r2SCAN predicts that a (210)-oriented orthorhombic MnNiAs surface (Pnma) has a surface energy per unit area of 0.91 J m-2.
r2SCAN predicts that ZnGaSiAs3 (Cm) has a density of 4.90 g/cm^3 and a cohesive energy Ec of 3.25 eV atom⁻¹.
r2SCAN gives tetragonal Zr4N3 (P4/mmm) a net spin moment of 0.00 μ_B/atom.
r2SCAN+rVV10 gives ThSn3N (P4/nmm) a density of 8.04 g/cm^3, a cohesive energy Ec of 5.07 eV atom⁻¹ and a density of states at the Fermi level of 0.269 per eV per atom.
G₀W₀@r2SCAN predicts that orthorhombic KAuS (Pnma) has a theoretical smallest vertical QP gap minus fundamental QP gap (G₀W₀ without e–h interaction) of 0.14 eV.
r2SCAN predicts that hexagonal SrBe3O4 (P-62c) has a high-frequency relative permittivity of 2.98, a lowest optical phonon frequency ω_opt(Γ) of 98 cm⁻¹ and a highest Γ-point phonon frequency including LO–TO splitting of 1109 cm⁻¹.
r2SCAN gives orthorhombic PbTi2O5 (Pbam) a net spin moment of 0.00 μ_B/atom.
r2SCAN predicts that cubic Ag3Ge5As6 (I-43m) has a formation energy per atom of -0.03 eV atom⁻¹.